Formula  System  Theory  Remark  ΔE_seg(Dy) relative to the middle of the film, < 0 if favorable [eV per Dy]
a free-standing (100) film of 6 cation layers cut from polar orthorhombic (Pca21) HfO2  polar axis c, 1×2 cell, bare, doped with 2 Dy for Hf and 1 O vacancy per 51 Å² cell, dopants in the second cation layer  LDA on r²SCAN+rVV10 geometries  the same calculation in r2SCAN+rVV10 missed its lab check; the doped film is only metastable with the dopants in the middle; includes a rearrangement of a face with the dopants in the middle  -0.337